Task: estimate the MACE-MPA-0 (machine-learned potential) result for the CrMnTe2(10-10) surface (space group P-3m1) (14.2 Å film).
Answer: specific surface energy 0.35 J/m^2

Q: What does GGA-PBEsol give for the SnF2(001) surface (space group P41212) (10.6 Å film) (remark: doubtful: it includes the strain energy of another functional's geometry)?
A: The specific surface energy is 0.15 J/m^2.

Task: estimate the GGA-PBEsol result for the cubic BAs(110) surface (space group F-43m) (5.1 Å film).
Answer: specific surface energy 1.71 J/m^2

Q: What does SevenNet-0 (machine-learned potential) give for the delta-Al3Ni2(10-10) surface (space group P-3m1) (10.5 Å film)?
A: The specific surface energy is 1.65 J/m^2.

Q: What does PET-MAD-S 1.6 (machine-learned potential) give for the Pt2AgZn(110) surface (space group P4/mmm) (4.0 Å film)?
A: The specific surface energy is 1.59 J/m^2.

Task: estimate the PET-OMat-S+D3(BJ) (machine-learned potential) result for the LiBaBi(10-10) surface (space group P-62m) (14.5 Å film).
Answer: specific surface energy 0.65 J/m^2

Task: estimate the r2SCAN+D3(BJ)-ATM result for the Na3WMo2O6(100) surface (space group C2/m) (15.2 Å film) (remark: doubtful: it includes the strain energy of another functional's geometry).
Answer: specific surface energy 1.53 J/m^2

Task: estimate the r2SCAN+D3(BJ)-ATM result for the NaBaP(10-10) surface (space group P-62m) (20.4 Å film).
Answer: specific surface energy 0.75 J/m^2

Q: What does r2SCAN+rVV10 give for the (001) surface of KSbS2 (space group C2/c) (11.9 Å film) (remark: doubtful: it includes the strain energy of another functional's geometry)?
A: The specific surface energy is 0.24 J/m^2.

Q: What does GGA-PBE give for the PdNiGeSi(010) surface (space group P21/m) (6.9 Å film) (remark: doubtful: it includes the strain energy of another functional's geometry)?
A: The specific surface energy is 1.50 J/m^2.

Task: estimate the GGA-PBEsol result for the ordered Hf0.5Ti0.5C(110) surface (space group P4/mmm) (11.2 Å film).
Answer: specific surface energy 1.82 J/m^2

Q: What does GGA-PBE give for the anti-NiAs-type NbN(10-10) surface (5.2 Å film)?
A: The specific surface energy is 2.11 J/m^2.

Task: estimate the LDA result for the Hf2Ti2C3N(11-20) surface (space group R-3m) (4.7 Å film) (remark: doubtful: it includes the strain energy of another functional's geometry).
Answer: specific surface energy 3.99 J/m^2

Task: estimate the GGA-PBEsol result for the CaIn2(11-20) surface (space group P63/mmc) (7.3 Å film).
Answer: specific surface energy 0.82 J/m^2

Q: What does GGA-PBEsol give for the WMo6(11-20) surface (space group R-3) (11.7 Å film)?
A: The specific surface energy is 3.34 J/m^2.

Task: estimate the GGA-PBEsol result for the (11-20) surface of NaInSe2 (space group R-3m) (7.9 Å film).
Answer: specific surface energy 0.33 J/m^2

Q: What does SCC-DFTB (tight binding) give for the Ag(111) surface (7.2 Å film)?
A: The specific surface energy is 1.12 J/m^2.
Experimentally, Ag (Fm-3m) has a mean surface energy of 1.14 J/m² (crystal-vapour).

Task: estimate the r²SCAN result for the TiNbO4(010) surface (space group Cmmm) (13.5 Å film).
Answer: specific surface energy 0.63 J/m^2

Q: What does r²SCAN give for the B2 NiAl(110) surface (16.2 Å film)?
A: The specific surface energy is 1.77 J/m^2.

Task: estimate the PET-MAD-S 1.6 (machine-learned potential) result for the ordered Mo0.5W0.5N(11-20) surface (space group P-6m2) (7.1 Å film).
Answer: specific surface energy 2.12 J/m^2

Task: estimate the MACE-MPA-0 (machine-learned potential) result for the PtNiGeSi(010) surface (space group P21/m) (5.3 Å film) (remark: doubtful: the cell's symmetry or starting geometry may have kept it from a lower structure).
Answer: specific surface energy 1.32 J/m^2

Q: What does PET-OMat-S (machine-learned potential) give for the HfIrSi2(100) surface (space group Pmn21) (6.1 Å film)?
A: The specific surface energy is 1.36 J/m^2.

Q: What does GGA-PBEsol give for the Ta2WSi6(001) surface (space group C222) (19.6 Å film)?
A: The specific surface energy is 2.47 J/m^2.

Task: estimate the PET-OMAD-S (machine-learned potential) result for the (100) surface of InGa2Al2As5 (space group I-4m2) (8.1 Å film).
Answer: specific surface energy 0.65 J/m^2